DFT results

According to HSE06, N_O–N_O in cubic yttrium oxide (-1 charge state, S = 1/2, symmetry close to C2) (remark: this charge is never the stable one) has a net spin on all the N atoms of 0.95 electrons, a net spin on all the O atoms of 0.04 electrons and a net spin on all the Y atoms of 0.02 electrons.

According to PBEsol on HSE06 geometries, the Ni_Si defect in sinoite (disilicon dinitride oxide) (q = 0, S = 2, approximate C1 symmetry) has a net spin on all the N atoms of 1.63 electrons, a net spin on all the Ni atoms of 1.88 electrons, a net spin on all the O atoms of 0.38 electrons and a net spin on all the Si atoms of 0.12 electrons.